{"compound": "Mg8Pt2Bi3", "space_group": "Cmmm, no. 65", "method": "PET-OMat-S (machine-learned potential)", "B_0 [GPa]": 46}
{"compound": "TaVCrCo", "space_group": "I4/mmm, no. 139", "method": "PET-OMat-S (machine-learned potential)", "B_0 [GPa]": 205}
{"compound": "Pt7Ag5", "space_group": "C2/m, no. 12", "method": "MACE-MPA-0 (machine-learned potential)", "B_0 [GPa]": 170}
{"compound": "Ga2AlAsSe3", "space_group": "Cm, no. 8", "method": "PET-OMAD-S (machine-learned potential)", "B_0 [GPa]": 38}
{"compound": "RbZn2BO3Cl2", "space_group": "R32, no. 155", "method": "SevenNet-l3i5 (machine-learned potential)", "B_0 [GPa]": 30}
{"compound": "NbVO5", "space_group": "Pmn2_1, no. 31", "method": "HISS", "B_0 [GPa]": 127}
{"compound": "MoPt3Pd3", "space_group": "P63/m", "method": "PET-OMAD-S (machine-learned potential)", "B_0 [GPa]": 246}
{"compound": "InSbSe2", "space_group": "R-3m, no. 166", "method": "GGA-PBEsol", "B_0 [GPa]": 46}